Simulation summary

Q: What does LAK give for a neutral vacant Ti site (VTi) in MnB2TiO6 (R-3) (40-atom cell, from the pure elements) (remark: doubtful: it includes the strain energy of another functional's geometry)?
A: The formation energy E_f is 10.33 eV.

Task: estimate the PET-OMat-S (machine-learned potential) result for a neutral vacant Cu site (VCu) (next to 3 Ga and 6 La) in LaCuGa (P31m) (27-atom cell, from the pure elements).
Answer: formation energy E_f 0.20 eV

Task: estimate the LAK result for a neutral vacant Ba site (VBa) (site 1 of 2) in Ba3ZrRu2O9 (P63/mmc) (30-atom cell, from the pure elements) (remark: doubtful: it includes the strain energy of another functional's geometry).
Answer: formation energy E_f 6.53 eV

Task: estimate the DFT (LDA) result for a neutral vacant C site (VC) (site 2 of 3) in Sc8C5 (C2/m) (26-atom cell, Sc-rich) (remark: doubtful: it includes the strain energy of another functional's geometry).
Answer: formation energy E_f 0.38 eV